{"compound": "bixbyite In₂O₃", "space_group": "Ia3̄, no. 206", "system": "Y substituting for In, charge +1, spin 1/2, on the In site with 6 O at a mean 2.19 Å, about C2 symmetry, nucleus: In with 6 O at 2.12 to 2.23 Å, 4.96 Å from the atom with the most spin, mean of 2 alike", "method": "DD-PBE0 on HSE06 geometries", "C_Q(¹¹⁵In) [MHz]": -129, "atomic spin population (Voronoi partitioning) [electrons]": 0.000}
{"compound": "indium gallium zinc oxide (InGaZnO₄)", "space_group": "P2/m, no. 10", "system": "Ga-O pair (Ga_{Zn}–Oᵢ), Ga and Zn ordered in rows, charge 0, spin 1/2, about C1 symmetry, nucleus: In with 6 O at 2.15 to 2.23 Å, 3.49 Å from the atom with the most spin", "method": "PBEsol on HSE06 geometries", "remark": "this charge is never the stable one", "C_Q(¹¹⁵In) [MHz]": 142, "atomic spin population (Voronoi partitioning) [electrons]": 0.000}